LDA predicts that SrSnBr4 (space group P4/nmm) has a hole mass (harmonic mean over directions) of 1.022 m_e.